First-principles data

crystal  system  theory  remark  specific resistance added to the clean boundary's [fΩ m²]  specific resistance [fΩ m²]  mean electron reflection probability [%]  Landauer conductance per area [×10¹⁵ S/m²]
Ni at the Σ11(113)[1-10] STGB in bcc Mo  dopant on Mo site, 3.04 dopant atoms/nm²  LAK + Landauer transport  the same calculation in r2SCAN missed its lab check on pure metals' clean boundaries; may not be converged  0.242  1.15  57.5  0.4994
Ta solute at the Σ5 (310)[001] STGB in bcc W  dopant on W site, 1.26 dopant atoms/nm²  PBEsol + SOC + Landauer transport  the same calculation in r2SCAN missed its lab check on pure metals' clean boundaries; may not be converged  0.070  1.31  51.3  0.3927
W at the symmetric Σ11 (332)[1-10] tilt GB in face-centered cubic Cu  dopant on Cu site, 3.34 dopant atoms/nm²  r2SCAN + Landauer transport  this method missed its lab check on pure metals' clean boundaries; may not be converged  0.393  0.576  39.3  0.6819
Co solute at the Σ9 (221)[1-10] STGB in fcc Ir  dopant on Ir site, 1.13 dopant atoms/nm²  LDA + Landauer transport  the same calculation in r2SCAN missed its lab check on pure metals' clean boundaries; what a magnetic solute adds depends strongly on the functional; may not be converged  0.026  0.631  55.6  0.8808